Calculated properties

With r2SCAN+rVV10, we obtain for a shorted capacitor of polar (Pca21) Hf0.5Zr0.5O2 (001) between W(110) electrodes (8 cation planes thick, ordered alloy, bcc W strained to fit the film, abrupt single-domain model, polarization counted from cubic fluorite, polarized from bottom to top, with one added O atom between cation planes 1 and 2 from the bottom, one per 79 Å², neutral cell) (remark: not checked against measurements) a formation energy of the added O (relative to O2 at 0 K, uncorrected) of -1.01 eV, a number of electrons that the defect gives the bottom electrode's own atoms (Bader) of -0.38, a number of electrons that the defect gives the top electrode's own atoms (Bader) of -0.15 and a Bader charge of the added O of -1.24 e.